{"compound": "IrSi", "space_group": "Pnma", "system": "Cl bound to the Ir vacancy", "method": "r2SCAN", "remark": "not checked against measurements; the small cell strains the interstitial, raising its energy", "log10 of the vacancy concentration per host atom required to trap 50% of the Cl at 100 °C": -45.8, "log10 of the vacancy concentration per host atom required to trap 50% of the Cl at 400 °C": -25.5, "log10 of the vacancy concentration per host atom required to trap 50% of the Cl at 800 °C": -16.0}
{"compound": "PtAl2", "space_group": "Fm-3m", "system": "Cl trapped at a vacancy of Al", "method": "r2SCAN+rVV10 on rescaled r2SCAN geometries", "remark": "not checked against measurements; the lowest interstitial has a host atom off its site, which may take a high barrier to reach; in the undisturbed crystal it would dissolve less, bind to vacancies much more strongly and perhaps move faster", "log10 of the vacancy concentration per host atom required to trap 50% of the Cl at 100 °C": -8.7, "log10 of the vacancy concentration per host atom required to trap 50% of the Cl at 400 °C": -4.6, "log10 of the vacancy concentration per host atom required to trap 50% of the Cl at 800 °C": -2.8}